Calculated properties

Crystal	Space group	Case	Functional	Result
AlGaO3	#148	(0001) in-plane biaxial strain of -0.8%	GGA-PBE	ε_zz (z normal to the (0001) plane) 0.471 %
NbWMo2Se8	P-6m2	+0.75% uniaxial strain along [1-100]	rev-vdW-DF2	mean atomic volume 21.0 Å³/atom